r2SCAN meta-GGA run on cubic Cu (space group Fm-3m, no. 225), cleavage along a (111) plane decorated with H interstitials, hydrogen sheet concentration 6.03/nm², equivalent to 1 in every 3 primitive planar cells, neutral supercell, split at an interlayer distance of 2.06 Å finished: segregation energy per H atom from the bulk to the relaxed fracture surface (negative for an embrittler) = -0.76 eV, relative change in relaxed W_sep vs. the pure crystal = -23.3 %
optB88-vdW//rev-vdW-DF2 run on Ir(cyclo[CCH2CH2CHCHCH2CH2CH])(acac) adsorbed on Ir(111), acac: acetylacetonate (remark: the same calculation in rev-vdW-DF2 missed its lab check) finished: formation energy w.r.t. Ir(s) + CH₄(g) + H₂O(g) + H₂(g) = 10.94 eV
DFT (PBEsol) run on N:ZrO₂ (antipolar Pbca, N on 6.25% of anion sites, compensating V_O on 3.12% of O sites), no external stress, supercell composition Zr₃₂O₅₈N₄ (remark: not checked against measurements; the polar phase is strongly distorted; a more distorted form of the stress-free polar phase is lower) finished: ΔE vs. Pca2_1 = -18.5 meV per formula unit
CCSD(T)//ωB97X-D3(BJ) run on PHBr⁻ + H dissociation channel of electron attachment to an isolated PH₂Br molecule (remark: not checked against measurements) finished: thermochemical onset at 0 K = 1.67 eV
scalar-relativistic PBE0 run on an isolated pair of neutral O and Te atoms, lowest electronic state found, classical scattering by the repulsive part of the potential, by centre-of-mass energy (remark: not checked against measurements) finished: σMT(E = 100 eV) = 3.14 Å², σMT(E = 300 eV) = 1.87 Å², σMT(E = 1000 eV) = 0.912 Å², σMT(E = 3000 eV) = 0.416 Å²
r2SCAN meta-GGA run on interstitial hydrogen at the coincidence boundary between RuAl(110) and the Ti-terminated TiN(111) surface, 1.64 nm² of interface per solute atom, surface cell ratio 13:21, relative rotation 11.3°, residual TiN strain 1.7% / -1.2% (remark: not checked against measurements; an idealized interface, with no sites tried inside the TiN) finished: segregation energy of the most favorable segregation site, with respect to an interstitial site in bulk RuAl (negative for binding) = -0.63 eV
transition-state theory on optB88-vdW//r²SCAN+rVV10 run on OH-terminated amorphous HfO₂ (6.7 OH nm⁻²), reaction O-H* + Hf(NMe2)4 → O-Hf(NMe2)3* + HNMe2 (Hf(NMe2)4 = tetrakis(dimethylamido)hafnium) at a full inhibitor layer of trichloro(propyl)silane (bound by Si(nPr)Cl3 + H* → SiC3H7Cl2* + HCl; 2.5 per nm²), less one molecule per cell,, 1.19 nm² periodic slab, gas held at 10 Pa (remark: not checked against measurements; a surface atom is drawn up, over an unknown barrier; from a constrained structure, not a true saddle; one patch of a glass that a learned potential made; the top may be a constrained point on the way into the layer; with estimated vibrations) finished: Ea(from adsorbed state, 250 °C) in the Arrhenius rate law = 1.09 eV, log10 of the forward rate constant from the adsorbed state (s⁻¹) at 250 °C = -0.6, log10 kr (reverse reaction, kr in s⁻¹) at 250 °C = 2.6, log10 of the reactive uptake coefficient at 250 °C = -8.4
ωB97M-V/SMD//B3LYP-D4 run on aqueous Si(OSiH₃)₂(NH₂)-NHSiH₃ + HF reaction (Si–N cleavage, silicon oxynitride cluster model), 3 added explicit waters, c(etchant) = 1 mol/L, along the associative path (remark: this method missed its lab check) finished: free energy of adduct intermediate IM3 with respect to the isolated reactants at 25 °C = -42.8 kJ/mol, Gibbs free energy change at 25 °C on going from the separated reactants to transition state 4 (breaking of the Si-N bond) = -28.8 kJ/mol, relative free energy of the product complex (PC) at 25 °C, with the sum of the isolated reactants set to zero = -66.9 kJ/mol
r2SCAN meta-GGA run on amorphous In-Ga oxide (In:Ga = 1:1), Ga atom (bonded to 4 O; 3.10 Å from the defect) at an O vacancy holding one H (charge +1; as H on metal; the missing O was bonded to 2 In and 1 Ga; nearest metals Ga at 1.7 Å, In at 2.1 Å, In at 2.8 Å, Ga at 3.1 Å and Ga at 3.2 Å) (remark: such values missed their lab check; a learned potential made the glass) finished: ⁷¹Ga quadrupolar coupling constant C_Q = 16.2 MHz, quadrupolar asymmetry parameter ηQ = 0.51
rev-vdW-DF2//r²SCAN+rVV10 run on OH-terminated amorphous Al₂O₃ (7.2 OH nm⁻²), H2 adsorbed on a full inhibitor layer of pyrrole (bound by pyrrole + OH* → C4H4N* + H2O; 2.7 per nm²), A = 1.11 nm² per cell (remark: r2SCAN+rVV10 missed its lab check on layers' densities and losses; one patch of a glass that a learned potential made; the slab has a lower form) finished: adsorption energy for molecular (undissociated) adsorption, negative if favourable = -0.10 eV
ωB97X-D3(BJ) run on gas-phase transition state leading from WCl₅ + SiH(NH₂)₃ to WHCl₄ + SiCl(NH₂)₃, doublet path; second reactant: a molecular model of a hydride on nitride; surface modeled: silicon nitride (remark: another of the model's groups binds in the highest saddle, which may lie too low) finished: imag. freq. (abs. value) = 126 1/cm, r_W–Si (extra reactant–reactant bond) = 2.79 Å, Mayer bond order of the extra tungsten–silicon bond connecting the two reactant fragments = 0.27, r_W–N (extra reactant–reactant bond) = 2.20 Å, Mayer bond order of the extra tungsten–nitrogen bond connecting the two reactant fragments = 0.57, sum of Hirshfeld atomic charges Σq over the fragment from reactant 1 = -0.32 e
rev-vdW-DF2//r²SCAN+rVV10 run on hydroxylated α-cristobalite SiO₂(101) with 4.9 single silanols per nm², reaction O-Hf(NEtMe)3* + HCOOH → O-Hf(NEtMe)2(O2CH)* + HNEtMe (co-reactant's ligand exchange; following O-H* + Hf(NEtMe)4 → O-Hf(NEtMe)3* + HNEtMe; the grafted Hf is bonded to one O and one OH of the surface), A = 1.63 nm² per surface cell (remark: r2SCAN+rVV10 missed its lab check on barriers; a higher saddle may lie on the way; a lower path may exist; the saddle may be that of another motion) finished: forward reaction barrier from the adsorbed state = 0.52 eV, apparent activation energy (TS relative to the separated reactants) = -0.17 eV
PBEsol + Boltzmann transport with a constant relaxation time run on B2 CdCa (space group Pm-3m, no. 221), structure optimized with r2SCAN (remark: the same calculation in r2SCAN missed its lab check on Hall coefficients for a constant mean free path) finished: low-field Hall coefficient R0 at T = 295 K = 0.182 ×10⁻¹⁰ m³/C
rev-vdW-DF2 run on the reaction CH2CH* → CH2C* + H* on Co/Si-terminated CoSi2(110) (remark: not checked against measurements) finished: ΔrE for separately adsorbed species = 0.72 eV
PBEsol at r²SCAN's lattice run on diamond cubic Si, nearest-neighbor Nᵢ–Hᵢ pair, charge 0, C1 symmetry, local vibrational mode: the 3rd highest of 4 (remark: the structure may be metastable in r2SCAN) finished: harmonic vibrational frequency (64-site supercell, single k-point) = 1020 1/cm
DD-PBE0 + transition-state theory with r²SCAN prefactors run on hydrogen interstitial in melt-quenched amorphous InGaZnO₄ (270 K/ps), independent structural model 6 with 168 atoms (remark: a learned potential made the glass; the activation energy is too high, to judge by measurements) finished: log10(D [cm²/s]) (q = +1, T = 100 °C) = -19.6, log10(D [cm²/s]) (q = +1, T = 200 °C) = -15.9, log10(D [cm²/s]) (q = +1, T = 300 °C) = -13.4, log10(D [cm²/s]) (q = +1, T = 400 °C) = -11.8
r²SCAN ΔSCF on r²SCAN+rVV10 geometries run on RuAl(110) (clean surface), C atom (in C6H15O3Si; bonded to 2 H, O and C; one of 3 alike) of reacted Si(OEt)4 (split into C6H15O3Si (on Al and Ru) and C2H5O (on Al and Ru)), adsorbate coverage of 1.00 per nm² (remark: not checked against measurements; other products may be lower) finished: core-level C 1s binding-energy shift (relative to C bonded to 2 H, O and C in gaseous Si(OEt)4, after adding the adsorbate-free surface's work function) = -0.58 eV, initial-state part of the C 1s shift (relative to C bonded to 2 H, O and C in gaseous Si(OEt)4, after adding the adsorbate-free surface's work function) = 1.54 eV, final-state (screening) part of the C 1s shift (relative to C bonded to 2 H, O and C in gaseous Si(OEt)4, after adding the adsorbate-free surface's work function) = -2.12 eV
DFT (PBEsol) run on orthorhombic LuSi (space group Cmcm, no. 63), migration of a lattice Lu atom into a neighboring V_Lu site, jump distance 3.75 Å, fractional displacement (0, 0, -1) (remark: not checked against measurements) finished: migration barrier = 3.39 eV
RPBE on r²SCAN+rVV10 geometries run on tetragonal (P4mm) KNbO₃(001) sandwiched between short-circuited Ir(001) electrodes, 17 cation planes thick, ending in NbO2, fcc Ir strained to fit the film, abrupt single-domain model (remark: the same calculation in HSE06 missed its lab check; sensitive to the k-mesh; carriers spilled into the film in r2SCAN+rVV10, so barriers and fields reflect a pinned band edge, not the interface) finished: n-type Schottky barrier with polarisation pointing away from the interface = 0.15 eV, electron injection barrier at the electrode to which the polarization points = -0.52 eV, hole SBH at the interface on the tail side of the polarization vector = 1.49 eV, EF − EV at the interface that the polarisation points towards = 2.16 eV
r2SCAN meta-GGA run on amorphous multicomponent oxide with In, Ga and Zn cations in a mole ratio of 1:3:2, Ga atom (bonded to 4 O; 4.00 Å from the defect) at interstitial H (charge -1; as a hydroxyl; nearest metals Ga at 2.4 Å, Zn at 2.6 Å, In at 2.9 Å, Zn at 3.0 Å and Zn at 3.0 Å) (remark: such values missed their lab check; a learned potential made the glass; metals trap two of the electrons, and in HSE06 such forms are almost never as stable as charge +1; includes a lasting rearrangement of the glass) finished: ⁷¹Ga quadrupolar coupling constant C_Q = -11.0 MHz, quadrupolar asymmetry parameter ηQ = 0.28
HSE06 ΔSCF on r²SCAN+rVV10 geometries run on (0001) surface of β-Si₃N₄ with NH₂ and NH coverages of 6.0 and 6.0 nm⁻², surface N atom (bonded to 2 H, and to S of the adsorbate; 1.5 Å above the adsorbate-free surface's top heavy atom) beside reacted atomic S (turned into H2NS (with NH2 from the slab, on Si)), adsorbate coverage of 0.67 per nm² (remark: its lab check passed, but had no case like this; other products may be lower) finished: N 1s XPS peak position on a binding-energy scale zeroed at the adsorbate-free surface's vacuum level and calibrated with one measured line = 403.44 eV, EB(N 1s) − EB(substrate N 1s) = 3.00 eV
PBE0-D3(BJ)//ωB97X-D3(BJ) run on the gas-phase ion-pair formation e⁻ + GeCl(NMe2)2 → Ge(NMe2)2⁺ + Cl⁻ + e⁻ (remark: not checked against measurements) finished: thermochemical onset at 0 K = 6.03 eV
PBE0-D3(BJ) run on gas-phase reaction Sb(OtBu)3 + H2O → Sb(OH)(OtBu)2 + tBuOH (remark: not checked against measurements; the barrier from the reactants' complex may be much higher) finished: apparent enthalpy barrier of the single step at 298 K, relative to infinitely separated reactants = 36.9 kJ/mol, Eyring activation entropy of one step at 298 K and 1 bar, with separated reactants as reference = -170 J/(mol K)
optB88-vdW on rev-vdW-DF2 geometries run on bare (111)-oriented Cu₂O surface, ordered monolayer of the phosphonic acid C11H26NO3P (R-PO(OH)2 → RPO3H* + H*, R = 11-aminoundecyl, H* on a surface anion), 3-molecule cell, 4.84 molecules/nm² (remark: not checked against measurements; a non-stoichiometric surface may be more stable; not every molecule is bonded to the surface; protons moved, so the layer isn't quite the equation's product; includes a rearrangement of the surface) finished: energy change per molecule on reaction of the gas with the uncoated surface (negative if energy is released) = -3.41 eV